compound  space group  system  theory  remark  result
(110) Co4Ga3Ge surface  P4/mmm  film 4.0 angstroms in thickness  HSE12  doubtful: it includes the strain energy of another functional's geometry  surface energy σ 0.51 J m-2
Cd2Cu3Si  P63/mmc  -  PBEsol+D3(BJ)  doubtful  density of electronic states g(E) within roughly 0.4 eV on either side of the Fermi level 0.226 states/eV per atom